Simulation summary

| compound | symmetry | theory | bulk modulus [GPa] |
|---|---|---|---|
| trigonal GaAl₂AsSb₂ | P3m1, #156 | DFT (PBEsol) | 57 |
| tetragonal HgZnSe₂ | I4̄2d, #122 | PET-OMAD-S (machine-learned potential) | 56 |
| monoclinic LuSc₂S₄ | C2/m, #12 | DFT (PBEsol) | 68 |
| CaMgSn | P63mc | DFT (PBEsol) | 41 |